Calculated properties

Compound & Space group & System & Method & Remark & Result \\
\hline
CuIrGa2 & Fm-3m & - & optB88-vdW & - & calculated E_gap 0.00 eV \\
HfAg5 & P-62m & - & DFT-r2SCAN & - & density 11.19 g cm⁻³; average nearest-neighbor distance 2.889 angstrom; lattice parameter a 5.014 angstrom; unit-cell parameter c 4.894 angstrom; mean bond length between the Hf site and its 12 nearest neighbours 2.927 angstrom \\
Ga2AlBAs4 & I-42m & - & DFT-PBEsol & - & V/N 20.1 A^3/atom \\
Li2GeSe3 & Imm2 & - & DFT-r2SCAN & - & V/N 23.6 A^3/atom \\
LiS8 & P-1 & - & SCAN+rVV10 & doubtful: the cells may differ in a second way, such as a distortion that only some of them made, so their differences needn't come from the stated change & density of electronic states g(E) within roughly 0.2 eV on either side of the Fermi level 0.231 states/eV per atom \\
Mg2YBiO6 & R3 & - & DFT-r2SCAN & - & formation energy per atom -2.49 eV per atom \\
ScCu5 & P6/mmm & - & DFT-PBEsol & - & density of electronic states g(E) within roughly 0.2 eV on either side of the Fermi level 0.585 states/eV per atom; Voigt–Reuss–Hill shear modulus 55.38 GPa; modulus of elasticity (Hill average) 146.3 GPa; stiffness matrix element C11 204.2 GPa; stiffness matrix element C12 98.02 GPa; stiffness matrix element C13 96.22 GPa \\
ordered BeSe0.5S0.5 & Cmmm & - & SCAN & - & direction-averaged hole mass mh (harmonic mean) 0.597 mₑ; ΔE_mix vs. P42/mnm BeS and P42/mnm BeSe 7.463 meV/atom \\
Hf2ZrS2Se4 & C2/m & -1% biaxial strain in the (001) plane & HSE06+D3(BJ) & - & V/N 22.7 A^3/atom \\
RbCO3 & R-3c & - & DFT (LDA) & doubtful: it relaxed to a cell whose proportions differ from the given one's by over 8%; without LO-TO splitting & maximum zone-center phonon frequency (no LO-TO splitting) 1464 cm^-1 \\
ordered Cd0.75Hg0.25O & Pm-3m & - & DFT-r2SCAN & - & density 9.340 g cm⁻³; average nearest-neighbor distance 2.374 angstrom; lattice parameter a 4.748 angstrom; average nearest-neighbor distance around Cd (CN = 6) 2.374 angstrom; average nearest-neighbor distance around Hg (CN = 6) 2.374 angstrom \\
HfSn2PtS8 & C2/m & - & BEEF-vdW & - & lowest zone-center optical phonon frequency (negative if imaginary) -44.28 cm^-1 \\